Calculated properties

Q: What does HISS give for Si incorporated on the Ga sublattice next to a vacant N site in GaN (gallium nitride) (net spin 1 μB at charge +3 and 0 μB at charge +2, in a metastable form at charge +2) (remark: one charge is never the lowest (negative U); the pair isn't bound at some charges; such values missed their lab check)?
A: The vertical optical emission energy, conduction band to defect, charge +3 before capture is 2.07 eV and the vertical photoionisation energy for hole release from charge state +3 is 1.99 eV.

Task: estimate the r2SCAN result for an O atom (bonded to 3 Ga; 2.81 Å from the defect) at interstitial H (charge -1; as H on metal; nearest metals Ga at 1.5 Å, Ga at 2.9 Å, Ga at 2.9 Å, Ga at 3.0 Å and Ga at 3.0 Å) in Ga₂O₃ in the amorphous phase (remark: not checked against measurements; a learned potential made the glass; usually not the lowest form at this charge; includes a lasting rearrangement of the glass; without the cell's charged background, about 0.2 eV higher per unit of positive charge; with the core hole its sign may differ).
Answer: initial-state O 1s core-level binding energy shift relative to the O average in the defect-free film 0.47 eV and O 1s binding energy shift in the initial-state approximation, relative to the same atom without the defect 0.04 eV

Task: estimate the DD-PBE0 on r²SCAN geometries result for an Zn atom inserted into amorphous Si₄O₅N₂ (charge +2, Fermi level at mid-gap, mean over cells' lowest sites) (remark: not checked against measurements; a learned potential made the glass).
Answer: solution energy relative to an isolated Zn atom 0.43 eV

Task: estimate the LDA result for the polar Pca2₁ phase of ZrO₂ with 6.25 cat.% Y and 6.25 cat.% Nb (stress-free, one quasi-random Zr28Y2Nb2O64 cell) (remark: not checked against measurements).
Answer: a-axis lattice constant 5.217 Å, lattice parameter b 5.023 Å and c 5.039 Å

Task: estimate the r²SCAN + dilute-defect thermodynamics result for an Al-on-Cu antisite defect in Cu₃Al in Pmmn, No. 59 (the 2b Cu site, with the a axis shorter than b) (remark: not checked against measurements).
Answer: low-T effective defect formation energy, E_f^eff, for the on-stoichiometry crystal 0.40 eV

Q: What does r²SCAN+rVV10//rev-vdW-DF2 give for the reaction Ru(chd)(CO)3* → Ru(cyclo[CH2CHCHCHCHCH])(CO)3* + H* on Ru(0001) precovered with 7.5 H per nm² (1.59 nm² cell, chd: 1,3-cyclohexadiene) (remark: the same calculation in rev-vdW-DF2 missed its lab check on clean surfaces' barriers)?
A: The activation energy from the adsorbed reactant is 0.63 eV, the ETS − E(gas-phase reactant) is -3.52 eV and the ETS(covered) − ETS(clean), both relative to the gas phase is 0.35 eV.

Q: What does r2SCAN give for substitutional S on Si sites at the MoSi₂(110)/TaN(0001) interface (tetragonal MoSi₂, Ta-terminated WC-type TaN) (most stable site, one solute atom per 0.71 nm², matched at 4:9 surface cells, rotated by 0.1°, TaN strained by 2.8% and 2.5%) (remark: an idealized interface, with no sites tried inside the TaN)?
A: The nearest Ta neighbor distance of the S solute is 2.44 Å, the nearest Mo neighbor distance of the S solute is 2.45 Å, the nearest Si neighbor distance of the S solute is 2.58 Å, the Bader charge of the S solute is -1.08 e and the Voronoi volume of the S solute is 13.6 Å³.

Q: What does HSE06 give for Si incorporated on the Ga sublattice next to a Zn-on-Ga antisite defect in InGaZnO₄ (IGZO) in P2/m, No. 10 (Ga and Zn ordered in rows, charge +1, spin 1/2, about C1 symmetry, nucleus: O with 2 Ga at 1.91 to 2.14 Å and 2 Zn at 1.98 to 2.01 Å, 2.64 Å from the atom with the most spin)?
A: The oxygen-17 hyperfine interaction tensor eigenvalue closest to zero is -0.32 MHz, the intermediate-magnitude principal value of the ¹⁷O hyperfine tensor is -0.39 MHz, the ¹⁷O A-tensor eigenvalue of largest magnitude is -33.9 MHz and the A_iso^core(¹⁷O) is 9.28 MHz.